Computed values

We ran r2SCAN+rVV10 on columbite CaNb2O6(100) on tetragonal Ba3SiO5(110) and found that its work of separation per unit area is 2.12 J/m^2, its shortest interfacial contact distance is 2.30 Å and its interface dipole is -0.94 eV.
When C15 NdMg2(100) on cubic AlP(100) is calculated with r2SCAN+rVV10 (remark: this method failed a lab check: work of separation), the work of separation per unit area is 2.38 J/m^2.
When Ti(0001) on TaSi2(11−21) (C40 structure) is calculated with r2SCAN+rVV10 (remark: this method failed its lab check), the interface separation energy is 4.43 J/m^2 and the metal–substrate work of adhesion W_a (not exceeding 2σ_metal) is 4.43 J/m^2.
When the interface between Ir(001) and InTaO4(010) is calculated with r2SCAN+rVV10 with HSE06 band edges, the n-type barrier height is 2.00 eV.
When the CdSe/Zn0.875Cd0.125S0.125Te0.875 interface, pseudomorphic on GaSb(001) is calculated with HSE06 with spin–orbit coupling, the conduction band offset E_c(Zn0.875Cd0.125S0.125Te0.875) − E_c(CdSe) is 1.091 eV, the valence band offset E_v(CdSe) − E_v(Zn0.875Cd0.125S0.125Te0.875) is -0.741 eV, the theoretical band gap E_g of CdSe is 1.388 eV and the theoretical band gap E_g of Zn0.875Cd0.125S0.125Te0.875 is 1.738 eV.
We ran r2SCAN+rVV10 on cubic Lu2Ti2O7(110) on pyrochlore Gd2Sn2O7(110) and found that its work of separation per unit area is 3.03 J/m^2 and its shortest interfacial contact distance is 1.93 Å.
When Ta/GaSb(100) is calculated with r²SCAN, the interface energy E_int is 0.76 J/m^2.
When a NbPb gate on a-HfO2 is calculated with r2SCAN with HSE06 band edges (remark: a learned potential made the glass; doubtful), the p-type barrier height is 3.554 eV.
When orthorhombic Ca2Ga2O5(010) on top of trigonal SiO2(10-10) is calculated with r2SCAN+rVV10 with HSE06 band edges, the valence band offset E_v(Ca2Ga2O5) − E_v(SiO2) is 1.85 eV and the conduction band offset E_c(Ca2Ga2O5) − E_c(SiO2) is -2.01 eV.
When hexagonal InN(11-20) covered by hexagonal Cd(10-10) is calculated with r2SCAN+rVV10 with HSE06 band edges (remark: this method failed a lab check: a barrier's change between two metals on one substrate), the n-type barrier height is -0.57 eV and the p-type barrier height is 1.25 eV.
When a crystalline Zr gate on a-ZrO2, with 2 interfacial O atoms per nm² is calculated with r2SCAN with HSE06 band edges (remark: a learned potential made the glass; doubtful), the p-type barrier height is 4.283 eV.
We ran HSE06 on substitutional S on the Si site at the C49-TiSi2(131)/Si(111) interface (1.3×10¹⁴/cm²) (remark: a lone dopant may differ; an idealized interface; the same calculation in r2SCAN failed its lab check) and found that its substitutional impurity energy in the bulk of the silicon, referenced to the principal interfacial site is 2.02 eV, its E(Si site, 3rd atomic layer of Si) − E(main interface site) is 0.97 eV, its E(X_Si, first atomic layer of C49-TiSi2) − E(X, main interface site) is 0.00 eV and its substitutional impurity energy on the Si site in bulk C49-TiSi2, relative to the main interface site is 1.81 eV.
When hexagonal BN(0001) on fluorite-type NiSi2(111) is calculated with r2SCAN+rVV10 (remark: an idealized interface; this method failed its lab check), the relaxed-ion interfacial 1/C is 3.3 m²/F and the relaxed-ion equivalent oxide thickness change ΔEOT is 1.1 Å.
When Fm-3m Pd(100) on Pnma LaLuO3(100) is calculated with r2SCAN+rVV10, the shortest interfacial contact distance is 2.03 Å and the interface dipole is 1.34 eV.
When the interface between Rh(111) and Sc2Si2O7(110) is calculated with r2SCAN+rVV10 (remark: this method failed a lab check: a work of adhesion's change between two substrates), the interface separation energy is 1.12 J/m^2, the metal–substrate work of adhesion W_a (not exceeding 2σ_metal) is 1.12 J/m^2 and the Young–Dupré contact angle is 125 °.
When the ZrN(100)/MoSSe monolayer (Se side down) contact is calculated with r2SCAN+rVV10, the unrelaxed interfacial cleavage energy is 1.026 J/m^2, the vertical distance between the monolayer and the surface is 3.00 Å, the contact work function is 2.164 eV and the sheet-induced vacuum level shift is 2.530 eV.
When Er3Si5/Si(100), with segregated Mg is calculated with r2SCAN with HSE06 band edges (remark: this method failed its lab check; 4f levels left out), the n-type barrier height is 0.15 eV and the p-type barrier height is 0.97 eV.
When cubic CdS(111)A on rhombohedral InSe(0001) is calculated with r2SCAN+rVV10, the work of separation per unit area is 0.37 J/m^2, the shortest interfacial contact distance is 3.06 Å and the interface dipole is 0.39 eV.
When the interface between Al(001) and Ta-ended TaB2(0001) is calculated with r2SCAN+rVV10, the interface separation energy is 4.46 J/m^2, the metal–substrate work of adhesion W_a (not exceeding 2σ_metal) is 2.39 J/m^2, the Young–Dupré contact angle is 0 ° and the interface distance d_int is 2.19 Å.
We ran r2SCAN+rVV10 with HSE06 band edges on Immm LiC(101) on F-43m GaAs(110) and found that its valence band offset E_v(LiC) − E_v(GaAs) is -2.38 eV and its conduction band offset E_c(LiC) − E_c(GaAs) is 0.96 eV.
When trigonal CaZn2P2(10-11) covered by delafossite PtCoO2(0001) is calculated with r2SCAN+rVV10 with HSE06 band edges (remark: this method failed a lab check: a barrier's change between two metals on one substrate), the n-type barrier height is 0.59 eV and the p-type barrier height is 0.90 eV.
We ran r2SCAN with HSE06 band edges on BaSi on Si(111), with segregated P (remark: this method failed its lab check) and found that its n-type barrier height is 0.51 eV and its p-type barrier height is 0.61 eV.
We ran r2SCAN+rVV10 with HSE06 band edges on SiO2(001) [P4_12_12] on top of monoclinic LaNbO4(110) and found that its valence band offset E_v(SiO2) − E_v(LaNbO4) is -1.17 eV and its conduction band offset E_c(SiO2) − E_c(LaNbO4) is 1.12 eV.
When crystalline Nb on amorphous HfSiO4 with 2 O/nm² between them is calculated with r2SCAN with HSE06 band edges (remark: a learned potential made the glass; doubtful), the p-type barrier height is 4.622 eV.